GaIn2N6Sc3 in Pm, cadmium on the scandium site (Cd_Sc) (site 3 of 3), 1/12 substitution
functional: HSE03
calculated widest gap near the Fermi level: 1.607 eV
calculated gap between filled and empty levels: 0.000 eV
net spin moment of the cell: 1 μB
largest spin moment on one atom: 0.138 μB

NbS4Tl3 in I-43m, mercury on the thallium site (Hg_Tl), doped with 8.33% mercury
functional: PBEsol
calculated widest gap near the Fermi level: 1.118 eV
calculated gap between filled and empty levels: 0.071 eV
observed: undoped NbS4Tl3 (I-43m): band gap = 2.58 eV

hexagonal YGaO3 in P63cm, Pb substituting for Ga, 1 in 6
functional: HSE06
calculated widest gap near the Fermi level: 1.655 eV
calculated gap between filled and empty levels: 0.876 eV
net spin moment of the cell: 1 μB
largest spin moment on one atom: 0.248 μB

AsCuS4Sn in Imma, neutral tin vacancy defect (Vac_Sn), 28 atoms per supercell
functional: HSE06
calculated widest gap near the Fermi level: 0.544 eV
calculated gap between filled and empty levels: 0.000 eV

BrCl3Cs4 in Cmmm, sulfur on the chlorine site (S_Cl) (site 2 of 2), 1/12 substitution
functional: HSE06
calculated widest gap near the Fermi level: 2.665 eV
calculated gap between filled and empty levels: 1.935 eV
net spin moment of the cell: 1 μB
largest spin moment on one atom: 0.906 μB

Na2AcSbTe4 in P2/m, P substituting for Te (next to 2 Ac, 3 Na and 1 Sb), 1 in 16
functional: r2SCAN
remark: doubtful: the cells may differ in a second way, such as a distortion that only some of them made, so their differences needn't come from the stated change
calculated widest gap near the Fermi level: 1.319 eV

Pb7Se2Te5 in P-1, antimony on the lead site (Sb_Pb) (site 1 of 4), 1/14 substitution
functional: HSE06
remark: doubtful: the cells may differ in a second way, such as a distortion that only some of them made, so their differences needn't come from the stated change
calculated widest gap near the Fermi level: 1.007 eV

InNbO3, neutral In-on-Nb antisite in a sheet, 30-atom cell
functional: r2SCAN
calculated widest gap near the Fermi level: 1.540 eV
calculated gap between filled and empty levels: 0.000 eV